Hf₀.₅Zr₀.₅O₂ with the antipolar Pbca structure, film constrained in plane to the (111) net of the polar phase, biaxially strained by -1%, own lowest-energy orientation, alloy modeled by one Hf₁₆Zr₁₆O₆₄ SQS; r2SCAN+rVV10 (remark: not checked against measurements); shortest edge of the pseudocubic cell 5.002 Å; middle edge of the pseudocubic cell 5.048 Å; longest edge of the pseudocubic cell 5.222 Å
gaseous Sb(OH)2, name: dihydroxoantimony; ωB97M-V without VV10//ωB97X-D3(BJ); dipole moment 0.21 D
gas-phase reaction InMe2Cl + HF → InMe2F + HCl; ωB97M(2)//PBE0-D3(BJ) (remark: not checked against measurements); reaction enthalpy at 298 K 46.7 kJ/mol
the gas-phase dissociation InCl(NMe2) → InCl + NMe2; ωB97M-V//ωB97X-D3(BJ) (remark: not checked against measurements); bond dissociation energy at 0 K 0.50 eV
clean α-Al₂O₃(0001) surface, surface Al atom (bonded to 5 O; 0.7 Å below the adsorbate-free surface's top heavy atom) beside reacted AlMe3 (split into CH3Al (on O) and 2 × CH3 (on Al)), adsorption density 0.73 nm⁻²; PBEsol ΔSCF on r2SCAN+rVV10 geometries (remark: its lab check passed, but had no case like this; other products may be lower); core-level Al 2p3/2 binding-energy shift (relative to the substrate's own line) 0.03 eV
decomposition C₂H₅* → CH₃CH* + H* over Si-terminated IrSi(011), indexed with b < a < c; optB88-vdW//rev-vdW-DF2 (remark: the same calculation in rev-vdW-DF2 missed its lab check); activation barrier from the adsorbed reactant 1.10 eV
isolated neutral Cl–Au atom pair, vs. Ecm, classical scattering on the repulsive part of V(r), lowest state found; scalar-relativistic LDA (remark: not checked against measurements); momentum-transfer cross section (at 100 eV) 4.10 Å²; momentum-transfer cross section (at 300 eV) 2.62 Å²; momentum-transfer cross section (at 1000 eV) 1.45 Å²; momentum-transfer cross section (at 3000 eV) 0.745 Å²
gaseous ZnCl(OtBu), name: (tert-butoxo)chlorozinc; ωB97X-D3(BJ); Zn-Cl distance 2.087 Å; Zn-O distance 1.770 Å; Cl-Zn-O angle 177 degrees
the gas-phase dissociative electron attachment e⁻ + SnMe(NH2)3 → Sn(NH2)3 + CH3⁻; ωB97M-V//ωB97X-D3(BJ) (remark: not checked against measurements); thermochemical threshold energy at 0 K 2.76 eV
H-precovered InN(0001), reaction site excepted, reaction NH3(g) + CH3* → NH2* + CH4(g) (exchange with a surface group; the molecule's H atom bonds to the surface group's C atom, and the rest of the molecule stays on the surface) at a surface In atom, θ_H = 0.75 ML, neighbouring In site occupied by H, cell area 1.30 nm²; transition-state theory on rev-vdW-DF2//r2SCAN+rVV10 (remark: not checked against measurements); log10 of the rate of crossing the barrier in s⁻¹ (from the gas at 1 Torr, per free site, 400 °C) 2.4; log10 of the rate of crossing the barrier in s⁻¹ (from the gas at 1 Torr, per free site, 550 °C) 2.3; log10 of the rate of crossing the barrier in s⁻¹ (from the gas at 1 Torr, per free site, 700 °C) 2.3; log10 of the rate constant of crossing the barrier in s⁻¹ (from the adsorbed state, 400 °C) 3.4; log10 of the rate constant of crossing the barrier in s⁻¹ (from the adsorbed state, 550 °C) 5.1; log10 of the rate constant of crossing the barrier in s⁻¹ (from the adsorbed state, 700 °C) 6.2
Sc impurity replacing Hf at the 180° DW on (100) in the polar o-phase (Pca2_1) of HfO₂, tetragonal mode in phase across the wall, in-register polar layers, -1 charge state, defect position (0, 0, 0) in nonpolar parent cell units, one defect every 51 Å² of wall, non-crossing wall motion (O within its cation tetrahedron); PBEsol on r2SCAN+rVV10 geometries (remark: not checked against measurements; the fixed cell favours places midway through a step; depends on the cell's width; uncorrected for its images' field, which can attract the wall); barrier for the wall to step through the defect (easier direction) 0.321 eV; barrier for the wall to step through the defect (harder direction) 0.324 eV; highest overall climb for the wall to pass the defect (easier direction) 0.341 eV; highest overall climb for the wall to pass the defect (harder direction) 0.342 eV
OSG network (SiCOH) of composition Si₂₂C₂₂O₃₃H₆₆ with as many CH3 groups as silicon atoms, reaction Si-CH3 + HCl → Si-Cl + CH4 of one molecule with one Si-CH3 bond, pre-reactive complex, one typical scissile bond (1.84 Å), attack at Si bearing 3 O and 1 C, leaving-group C attached to 3 H and 1 Si at 110°, 111° and 112° to the scissile bond; r2SCAN+rVV10 (remark: the glass is a bond-switching model); distance from the attacked Si to the leaving C 1.84 Å; distance from the attacked Si to the molecule's Cl 4.02 Å; distance from the molecule's Cl to the transferred H 1.29 Å; distance from the leaving C to the transferred H 3.90 Å